Simulation summary

According to rev-vdW-DF2, the reaction HCOOH* → CHOH* + O* on Ru(0001) precovered with 0.6 cymene per nm² (1.59 nm² cell, cymene: p-cymene) (remark: this method missed its lab check on clean surfaces' barriers; the clean surface's cell may differ in width) has an E<sub>TS</sub>(covered) − E<sub>TS</sub>(clean), both relative to the gas phase of -0.03 eV.